DFT results

Calculations on NaP4N7 (C2/c) with r2SCAN yield a mean energy of the longitudinal polar phonons of 99 meV. With r2SCAN+rVV10 and r2SCAN, we obtain for AlGeTe3 (P-31m) a mean energy of the longitudinal polar phonons of 29 meV. With r2SCAN, we obtain for Cu2ZnSiSe4 (I-42m) a mean energy of the longitudinal polar phonons of 30 meV. With r2SCAN, we obtain for Ca3N2 (C2/m) a mean energy of the longitudinal polar phonons of 53 meV. Calculations on BaCdO2 (Pnma) with r2SCAN yield a mean energy of the longitudinal polar phonons of 52 meV. With r2SCAN, we obtain for LiNb3O8 (P21/c) a mean energy of the longitudinal polar phonons of 82 meV. With r2SCAN, we obtain for Ba4InTaO8 (Cmmm) a mean energy of the longitudinal polar phonons of 56 meV. Calculations on Ag2BeSnS4 (I-42m) with r2SCAN yield a mean energy of the longitudinal polar phonons of 37 meV. Calculations on RbNdTe2 (R-3m) with r2SCAN+rVV10 and r2SCAN yield a mean energy of the longitudinal polar phonons of 19 meV. Calculations on Ba7Pt(BO3)6 (R-3) with r2SCAN yield a mean energy of the longitudinal polar phonons of 44 meV. With r2SCAN, we obtain for Hf3N4 (R-3m) a mean energy of the longitudinal polar phonons of 68 meV. Calculations on β-Na2S2 (P63/mmc) with r2SCAN yield a mean energy of the longitudinal polar phonons of 28 meV.